Calculations on tetragonal BaO2 (I4/mmm) with r²SCAN yield a net magnetic moment of 0.00 μB per atom.
Calculations on Cu2GaTe3 (Cc) with r²SCAN yield a net magnetic moment of 0.00 μB per atom.
With r²SCAN, we obtain for CaCu3Co4O12 (Im-3) (remark: the magnetic order is undecided) a net magnetic moment of 0.05 μB per atom.
Calculations on GaTeBr (Pnnm) with r²SCAN+rVV10 yield a net magnetic moment of 0.00 μB per atom.
Calculations on Ca3Mg5Si8O24 (P1) with r²SCAN yield a net magnetic moment of 0.00 μB per atom.
With r²SCAN+rVV10, we obtain for KNd2NbO6 (P21/c) (remark: 4f moments left out) a net magnetic moment of 0.00 μB per atom.
With r²SCAN+rVV10, we obtain for BiIn4Se3 (I4/mmm) a net magnetic moment of 0.00 μB per atom.
Calculations on cubic perovskite BaNbO3 with GGA-PBEsol yield a net magnetic moment of 0.00 μB per atom.
Calculations on In2SnO5 (Cmcm) with r²SCAN yield a net magnetic moment of 0.00 μB per atom.
With r²SCAN+rVV10, we obtain for Ca16Mg7CrBi16 (P1) a net magnetic moment of 0.00 μB per atom.
With r²SCAN+U, we obtain for Ba3Fe2TiO8 (Ama2) a net magnetic moment of 0.00 μB per atom.
Calculations on Fe6Ni5Rh (Cmmm) with r²SCAN yield a net magnetic moment of 1.79 μB per atom.
Calculations on TiO2 (P3221) with r²SCAN yield a net magnetic moment of 0.00 μB per atom.
With r²SCAN+rVV10, we obtain for Er4GeTe3 (Pm-3m) (remark: 4f moments left out) a net magnetic moment of 0.00 μB per atom.
With r²SCAN, we obtain for GdNiZn (P-62m) (remark: the magnetic order is undecided) a net magnetic moment of 0.00 μB per atom.
Calculations on ZnScGaO4 (C2/m) with r²SCAN+rVV10 yield a net magnetic moment of 0.00 μB per atom.
Calculations on Zr8CO3 (C2/m) with r²SCAN yield a net magnetic moment of 0.00 μB per atom.
Calculations on CaGeSe2 (Pnma) with r²SCAN+rVV10 yield a net magnetic moment of 0.00 μB per atom.
With r²SCAN, we obtain for Pr3Pd6Sb5 (Pmmn) (remark: 4f moments left out) a net magnetic moment of 0.00 μB per atom.
Calculations on Cu2BeSnTe4 (I-4) with HSE06+D3 yield a net magnetic moment of 0.00 μB per atom.
With r²SCAN+rVV10, we obtain for pyrostilpnite Ag3SbS3 a net magnetic moment of 0.00 μB per atom.
With r²SCAN+rVV10, we obtain for CdInBr3 (Pnma) a net magnetic moment of 0.00 μB per atom.
With r²SCAN, we obtain for Pb6GeO8 (P63mc) a net magnetic moment of 0.00 μB per atom.
Calculations on β-SrAl2O4 (P6322) with r²SCAN yield a net magnetic moment of 0.00 μB per atom.